Calculated properties

* polar orthorhombic ZrO2 with Sn substituting for 6.25% of the cations, (111) film biaxially strained by +2%, one Zr30Sn2O64 SQS, P reversal in 32 f.u., lowest path found, path unconstrained: DFT (r2SCAN) (remark: not checked against measurements; the saddle is unconfirmed) switching barrier 16.6 meV per formula unit
* Y/Mo co-substituted Pca2₁ HfO2 (Y on 6.25% of cation sites, Mo on 3.12% of cation sites), stress-free, single Hf29Y2MoO64 special quasirandom structure, collective polarization reversal through the Pbcm intermediate with oxygen crossing the cation planes: DFT (LDA) (remark: not checked against measurements) switching barrier 157.2 meV per formula unit, energy of the reversed state relative to the start, with the dopants left in place 1.2 meV per formula unit, spontaneous polarization (half the charge switched along c) 67.3 μC/cm²
* Sr/Mo co-substituted Pca2₁ ZrO2 (Sr on 3.12% of cation sites, Mo on 3.12% of cation sites), stress-free, single Zr30SrMoO64 special quasirandom structure, collective polarization reversal through the Pbcm intermediate with oxygen crossing the cation planes: r²SCAN+rVV10 (remark: not checked against measurements) switching barrier 123.1 meV per formula unit, energy of the reversed state relative to the start, with the dopants left in place 1.0 meV per formula unit, spontaneous polarization (half the charge switched along c) 67.5 μC/cm²
* Sr/W co-substituted Pca2₁ HfO2 (Sr on 6.25% of cation sites, W on 6.25% of cation sites), stress-free, single Hf28Sr2W2O64 special quasirandom structure, lowest-barrier path found without constraints for polarization reversal in 32 formula units: DFT (LDA) (remark: not checked against measurements; the saddle is unconfirmed) switching barrier 24.0 meV per formula unit
* wurtzite Al0.75Sc0.25N with Zn on 8.33% of the cation sites and Hf on 8.33% of the cation sites, stress-free, one quasi-random Al28Sc12Hf4Zn4N48 cell, uniform polarization reversal through the layered hexagonal structure: DFT (LDA) (remark: not checked against measurements) switching barrier 43.7 meV per formula unit, energy of the reversed state relative to the start, with the dopants left in place 5.0 meV per formula unit, spontaneous polarization (half the charge switched along c) 106.6 μC/cm²
* vacancy-compensated, anion-doped Pca2₁ ZrO2 with N on 3.12% of anion sites and 1.56% of O sites empty, film normal (111), -2% biaxial strain, Zr32O61N2 supercell, collective polarization reversal by polar-spacer layer role swap: DFT (r2SCAN) (remark: not checked against measurements) switching barrier 47.8 meV per formula unit, energy of the reversed state relative to the start, with the dopants left in place 42.0 meV per formula unit, spontaneous polarization (half the charge switched along c) 51.2 μC/cm²
* Mg/W co-substituted Pca2₁ ZrO2 (Mg on 3.12% of cation sites, W on 3.12% of cation sites), zero stress, one Zr30MgWO64 SQS supercell, coherent switching path through the t-phase: HSE06 on r²SCAN+rVV10 geometries (remark: not checked against measurements) switching barrier 35.2 meV per formula unit
* Ge/Sn co-substituted Pca2₁ ZrO2 (Ge on 3.12% of cation sites, Sn on 3.12% of cation sites), stress-free, single Zr30GeSnO64 special quasirandom structure, collective polarization reversal through the Pbcm intermediate with oxygen crossing the cation planes: DFT (PBEsol) (remark: not checked against measurements) switching barrier 138.3 meV per formula unit, energy of the reversed state relative to the start, with the dopants left in place 1.1 meV per formula unit, spontaneous polarization (half the charge switched along c) 72.0 μC/cm²
* Zn/Zr co-substituted wurtzite GaN with cation-site fractions of 16.7% Zn and 16.7% Zr, biaxially strained (+2%) (0001) film, single Ga32Zn8Zr8N48 SQS, coherent polarization reversal through the layered hexagonal phase: r²SCAN+rVV10 (remark: not checked against measurements) switching barrier 278.5 meV per formula unit, energy of the reversed state relative to the start, with the dopants left in place -3.3 meV per formula unit, spontaneous polarization (half the charge switched along c) 111.6 μC/cm²
* polar orthorhombic ZrO2 with Ce substituting for 6.25% of the cations, (001) film with εxx = εyy = +3% in the film plane, one Zr30Ce2O64 SQS supercell, homogeneous reversal, former spacer layers carrying the polarization afterwards and former polar layers acting as spacers: r²SCAN+rVV10 (remark: not checked against measurements; the path passes a structure below both polar states) switching barrier 6.6 meV per formula unit
* Sr/Si co-substituted wurtzite AlN with cation-site fractions of 4.17% Sr and 4.17% Si, zero stress, single Al44Sr2Si2N48 SQS, homogeneous polarization switching via the nonpolar h-BN-like phase: DFT (LDA) (remark: not checked against measurements) switching barrier 245.1 meV per formula unit, energy of the reversed state relative to the start, with the dopants left in place 4.4 meV per formula unit, spontaneous polarization (half the charge switched along c) 134.0 μC/cm²
* polar Pca2₁ Hf0.5Zr0.5O2 containing Ho on 12.5% of cation sites together with compensating O-site vacancies on 3.12% of O sites, stress-free, single Hf14Zr14Ho4O62 special quasirandom structure, collective polarization reversal through the Pbcm intermediate with oxygen crossing the cation planes: DFT (PBEsol) (remark: not checked against measurements) switching barrier 164.0 meV per formula unit, energy of the reversed state relative to the start, with the dopants left in place 20.6 meV per formula unit, spontaneous polarization (half the charge switched along c) 70.2 μC/cm²